First-principles data

| crystal | space group | case | functional | remark | result | experiment |
|---|---|---|---|---|---|---|
| tetragonal Nb$_4$Ir$_3$P$_8$ | P-4m2 | - | PBEsol | - | near-Fermi-level density of states (DOS, window half-width ≈ 0.4 eV) 0.444 states/eV per atom | - |
| trigonal Au$_4$Ag$_5$In$_3$ | P3m1 | - | vdW-DF-cx | doubtful | near-Fermi-level density of states (DOS, window half-width ≈ 0.4 eV) 0.258 states/eV per atom | - |
| orthorhombic W$_2$TiMoSe$_8$ | Pmm2 | +2% (010) biaxial strain, out-of-plane dimension fixed | PBE | - | near-Fermi-level density of states (DOS, window half-width ≈ 0.4 eV) 0.300 states/eV per atom | - |
| monoclinic ZrTiSn$_2$Se$_8$ | P2/m | - | LDA | - | near-Fermi-level density of states (DOS, window half-width ≈ 0.4 eV) 0.338 states/eV per atom | - |
| trigonal ZrSi$_5$C$_5$Sn | P3 | - | LDA | - | near-Fermi-level density of states (DOS, window half-width ≈ 0.4 eV) 0.243 states/eV per atom | - |
| hexagonal Zr$_3$Al$_3$C$_5$ | P6$_3$/mmc | under 6 GPa pressure | LAK | - | near-Fermi-level density of states (DOS, window half-width ≈ 0.4 eV) 0.081 states/eV per atom | - |
| monoclinic Pt$_4$S$_3$Se$_4$Te | Cm | - | LAK | - | near-Fermi-level density of states (DOS, window half-width ≈ 0.4 eV) 0.268 states/eV per atom | - |
| beta-MnNi | - | - | PBE | not the ground state | near-Fermi-level density of states (DOS, window half-width ≈ 0.4 eV) 0.841 states/eV per atom; maximum local spin moment 3.425 μ_B | - |
| monoclinic Si$_2$CGe | Pm | ε$_{biax}$ = -2.25% in the (001) plane | r²SCAN | - | near-Fermi-level density of states (DOS, window half-width ≈ 0.4 eV) 0.120 states/eV per atom | - |
| zeta-Mn$_2$N | - | uniaxial [001] strain of -1.2% | PBEsol | - | near-Fermi-level density of states (DOS, window half-width ≈ 0.4 eV) 0.807 states/eV per atom; spin polarization near the Fermi level 5.77 %; maximum local spin moment 2.025 μ_B | unstrained Mn2N (ξ-Fe2N type, Pbcn): ordered moment = 1.4 μB (for Mn, 230 K, neutron diffraction) |
| Cr5Te8 | P-3m1 | -1% biaxial strain in the (0001) plane | PBE | - | near-Fermi-level density of states (DOS, window half-width ≈ 0.4 eV) 0.430 states/eV per atom; spin polarization near the Fermi level 68.29 %; maximum local spin moment 3.096 μ_B; E(ε) − E(0) 1.214 meV/atom; mean in-plane stress (negative in compression) -0.814 GPa | - |
| monoclinic Sn$_3$C$_2$Ge | Pm | - | PBEsol | - | near-Fermi-level density of states (DOS, window half-width ≈ 0.4 eV) 0.109 states/eV per atom | - |
| monoclinic ZrNbO$_4$ | P2$_1$/m | in the unit cell of ZrTiO$_4$ | PBEsol | doubtful | near-Fermi-level density of states (DOS, window half-width ≈ 0.4 eV) 0.521 states/eV per atom | - |
| hexagonal WSe$_3$ | P6/mmm | - | PBE+U | - | near-Fermi-level density of states (DOS, window half-width ≈ 0.4 eV) 0.604 states/eV per atom | - |
| trigonal Re1 S6 Se2 W3 | P3m1, trigonal | - | PBE+D3(BJ) | - | near-Fermi-level density of states (DOS, window half-width ≈ 0.4 eV) 0.208 states/eV per atom | - |
| Ni3O4 | Fd-3m | +1% biaxial strain in the (001) plane | PBEsol | - | near-Fermi-level density of states (DOS, window half-width ≈ 0.4 eV) 0.637 states/eV per atom; E(ε) − E(0) 1.345 meV/atom; mean in-plane stress (negative in compression) 2.223 GPa | - |
| monoclinic Ga$_6$SbPSe$_4$ | C2/m | - | PBE+D3(BJ) | - | near-Fermi-level density of states (DOS, window half-width ≈ 0.4 eV) 0.306 states/eV per atom | - |
| hexagonal WMo$_6$C$_7$ | P-6m2 | under 4 GPa pressure | revTPSS | - | near-Fermi-level density of states (DOS, window half-width ≈ 0.4 eV) 0.207 states/eV per atom | - |
| monoclinic Ti$_3$VO$_8$ | C2/m | strained +5.4% in shear between [010] and [100] | PBE | doubtful | near-Fermi-level density of states (DOS, window half-width ≈ 0.4 eV) 0.277 states/eV per atom; spin polarization near the Fermi level 89.33 % | - |
| Mn3FeNi12 | P4/mmm | +1.5% biaxial strain in the (001) plane | PBEsol | - | near-Fermi-level density of states (DOS, window half-width ≈ 0.4 eV) 0.945 states/eV per atom; spin polarization near the Fermi level 4.07 %; maximum local spin moment 2.978 μ_B | - |
| monoclinic SiGe$_5$Sb$_8$ | Pm | - | LAK | doubtful | near-Fermi-level density of states (DOS, window half-width ≈ 0.4 eV) 0.318 states/eV per atom | - |
| hexagonal AlB$_5$P$_6$ | P-62m | under 4 GPa pressure | PBE+D4 | doubtful | near-Fermi-level density of states (DOS, window half-width ≈ 0.4 eV) 0.101 states/eV per atom | - |
| trigonal TaSiC$_2$ | P3m1 | - | PBE | - | near-Fermi-level density of states (DOS, window half-width ≈ 0.4 eV) 0.340 states/eV per atom | - |
| trigonal Ag$_2$CuSn | P3m1 | under 8 GPa pressure | PBE | - | near-Fermi-level density of states (DOS, window half-width ≈ 0.4 eV) 0.330 states/eV per atom | - |